{"formula": "monoclinic HfO₂", "case": "Y_Hf–Ta_Hf, charge +1, spin 1/2, about C1 symmetry, nucleus: Hf with 7 O at 2.06 to 2.18 Å, 2.15 Å from the atom with the most spin", "xc": "DD-PBE0 on HSE06 geometries", "remark": "the isotropic part lacks core polarization", "¹⁷⁷Hf Fermi contact hyperfine interaction [MHz]": -17.4, "dipolar ¹⁷⁷Hf hyperfine coupling constant T (A∥ = a_iso + 2T) [MHz]": 0.70}